{"compound": "Na2PbI4", "space_group": "Cmmm", "system": "(001) plane strained biaxially by +2.4%, remaining dimensions unchanged", "method": "HSE06", "calculated smallest direct gap [eV]": 3.841}
{"compound": "Ga2Al3P5", "space_group": "R3m", "system": "pressurized to 4 GPa", "method": "HSE06", "calculated smallest direct gap [eV]": 3.051}
{"compound": "LiNa2CuO2", "space_group": "I4/mmm", "method": "DSH", "calculated smallest direct gap [eV]": 5.337}
{"compound": "CsNaPH", "space_group": "P3m1", "system": "pressurized to 3 GPa", "method": "DD-r2SCANH", "calculated smallest direct gap [eV]": 3.283}
{"compound": "CaY2TiO6", "space_group": "R3", "method": "AM05", "calculated smallest direct gap [eV]": 3.592}
{"compound": "Al7PAs5Sb", "space_group": "R3m", "system": "same cell size and shape as Ga7PAs5Sb", "method": "r2SCANh+SOC", "calculated smallest direct gap [eV]": 1.517}
{"compound": "tetragonal potassium metaniobate", "method": "SCAN", "calculated smallest direct gap [eV]": 3.030}
{"compound": "Sr4GeSe5", "space_group": "I4", "system": "same cell size and shape as Ca4GeSe5", "method": "HSEsol", "calculated smallest direct gap [eV]": 2.683}
{"compound": "B4P2AsSb", "space_group": "R3m", "system": "pressurized to 6 GPa", "method": "HSE06", "calculated smallest direct gap [eV]": 2.534}
{"compound": "CdSn2I6", "space_group": "C2/m", "system": "+0.5% [100] uniaxial strain", "method": "rVV10", "calculated smallest direct gap [eV]": 1.835}
{"compound": "silicon mononitride (SiN)", "space_group": "Pnnm", "method": "RS-DDH", "calculated smallest direct gap [eV]": 3.775}
{"compound": "Ba2LaTaO6", "space_group": "R-3", "method": "r²SCAN", "calculated smallest direct gap [eV]": 4.292}